| formula | case | theory | remark | result |
|---|---|---|---|---|
| amorphous HfO2 with 6.7 OH per nm² | reaction O-H* + HfI4 → O-HfI3* + HI at a full inhibitor layer of (dimethylamino)trimethylsilane (bound by SiMe3(NMe2) + H* → SiC3H9* + C2H7N; 2.5 per nm²), 1.19 nm² cell, gas at 10 Pa | transition-state theory on rev-vdW-DF2//r2SCAN+rVV10 | not checked against measurements; one patch of a glass that a learned potential made; with estimated vibrations | log10(net TOF / s⁻¹) at 150 °C, without competing reactions -11.0; log10(net TOF / s⁻¹) at 250 °C, without competing reactions -9.2; log10(net TOF / s⁻¹) at 350 °C, without competing reactions -8.0 |
| bare (0001) face of ruthenium | reaction Ru(tmm)(CO)3 → Ru(tmm)(CO)2* + CO* (Ru(tmm)(CO)3 = tricarbonyl(trimethylenemethane)ruthenium) at a full inhibitor layer of FC6H4NH2 (bound by FC6H4NH2 → C6H5NF* + ½ H2; 2.5 per nm²), less one molecule per cell,, lateral cell area 1.57 nm², under 10 Pa of gas | transition-state theory on rev-vdW-DF2//r2SCAN+rVV10 | not checked against measurements; from a constrained structure, not a true saddle; the top may be a constrained point on the way into the layer; with estimated vibrations | log10(net TOF / s⁻¹) at 150 °C, without competing reactions -1.4; log10(net TOF / s⁻¹) at 250 °C, without competing reactions -1.3; log10(net TOF / s⁻¹) at 350 °C, without competing reactions -1.2 |
| pristine TiN(100) | reaction [C3H5O]* + Ru(tmm)(CO)3 → [C3H5O]Ru(tmm)(CO)2* + CO (Ru(tmm)(CO)3 = tricarbonyl(trimethylenemethane)ruthenium) at a full inhibitor layer of acetone (bound by acetone → C3H5O* + ½ H2; 3.4 per nm²), less one molecule per cell,, lateral cell area 1.78 nm², under 10 Pa of gas | transition-state theory on optB88-vdW//r2SCAN+rVV10 | not checked against measurements; with estimated vibrations | log10(net TOF / s⁻¹) at 150 °C, without competing reactions -7.6; log10(net TOF / s⁻¹) at 250 °C, without competing reactions -6.6; log10(net TOF / s⁻¹) at 350 °C, without competing reactions -6.0 |
| amorphous Si2N2O with surface coverages of 1.7 nm⁻² for NH2, 3.4 nm⁻² for OH and 3.4 nm⁻² for NH | reaction O-H* + Mo(PhEt)2 → O-Mo(PhEt)(PhEt·H)* (Mo(PhEt)2 = bis(ethylbenzene)molybdenum), lateral cell area 1.18 nm², under 10 Pa of gas | transition-state theory on ωB97M-V//r2SCAN+rVV10 | r2SCAN+rVV10 missed its lab check on sticking probabilities; a higher saddle may lie on the way; a lower path may exist; an unconfirmed saddle; from a constrained structure, not a true saddle; its edge-sharing tetrahedra may be unusually reactive; one patch of a glass that a learned potential made; the product can fall back, so it assumes a further step that takes 1 s; the slab has a lower form | log10(net TOF / s⁻¹) at 150 °C, without competing reactions -14.1; log10(net TOF / s⁻¹) at 250 °C, without competing reactions -14.3; log10(net TOF / s⁻¹) at 350 °C, without competing reactions -14.4; log10(net TOF / s⁻¹) at 450 °C, without competing reactions -14.4 |
| bare (111) face of copper | reaction [C2F3O2]* + Ru(tmm)(CO)3 → [C2F3O2]Ru(tmm)(CO)2* + CO (Ru(tmm)(CO)3 = tricarbonyl(trimethylenemethane)ruthenium) at a full inhibitor layer of CF3COOH (bound by CF3COOH → C2O2F3* + ½ H2; 6.1 per nm²), less one molecule per cell,, lateral cell area 1.48 nm², under 10 Pa of gas | transition-state theory on rev-vdW-DF2//r2SCAN+rVV10 | not checked against measurements; a higher saddle may lie on the way; no saddle was found; the products lie above the transition state; with estimated vibrations | log10(net TOF / s⁻¹) at 150 °C, without competing reactions -24.8; log10(net TOF / s⁻¹) at 250 °C, without competing reactions -20.2; log10(net TOF / s⁻¹) at 350 °C, without competing reactions -17.0 |
| bare cubic TaN(100), distorted | reaction Si(nPr)(OMe)3 → C6H15O3Si* + H* (by C-H scission, with the H going to the surface's N; Si(nPr)(OMe)3 = trimethoxy(propyl)silane), 1.54 nm² cell, gas at 10 Pa | transition-state theory on r2SCAN+rVV10 | this method missed its lab check on sticking probabilities; a structure isn't fully relaxed; the ideal slab's distortion is peculiar to this cell; the product can fall back, so it assumes a further step that takes 1 s; with estimated vibrations | log10(net TOF / s⁻¹) at 150 °C, without competing reactions -6.5; log10(net TOF / s⁻¹) at 250 °C, without competing reactions -5.5; log10(net TOF / s⁻¹) at 350 °C, without competing reactions -4.9; log10(net TOF / s⁻¹) at 450 °C, without competing reactions -4.5 |
| bare (110) face of tungsten | reaction [C4H9S]* + AlEt3 → Et* + [C4H9S]AlEt2 (AlEt3 = triethylaluminium) at a full inhibitor layer of butanethiol (bound by BuSH → C4H9S* + ½ H2; 6.1 per nm²), lateral cell area 1.48 nm², under 10 Pa of gas | transition-state theory on r2SCAN+rVV10 | not checked against measurements; an inhibitor lifts off the surface, over an unknown barrier; from a constrained structure, not a true saddle; the final products' energy is unknown; with estimated vibrations | log10(net TOF / s⁻¹) at 150 °C, without competing reactions -46.8; log10(net TOF / s⁻¹) at 250 °C, without competing reactions -38.5; log10(net TOF / s⁻¹) at 350 °C, without competing reactions -32.8 |
| clean (001) surface of C54-TiSi2 | reaction Hf(NMe2)4 → C8H23HfN4* + H* (by C-H scission; Hf(NMe2)4 = tetrakis(dimethylamido)hafnium) at a full inhibitor layer of ethanol (bound by EtOH → C2H5O* + H*; 5.1 per nm²), less one molecule per cell,, lateral cell area 1.57 nm², under 10 Pa of gas | transition-state theory on r2SCAN+rVV10 | not checked against measurements; a lower path may exist; a product has no bond to the surface, and might desorb; assumes that the H is carried off; the inhibitors move aside, over an unknown barrier; the slab has a lower form; with estimated vibrations | log10(net TOF / s⁻¹) at 150 °C, without competing reactions -18.3; log10(net TOF / s⁻¹) at 250 °C, without competing reactions -16.2; log10(net TOF / s⁻¹) at 350 °C, without competing reactions -14.8 |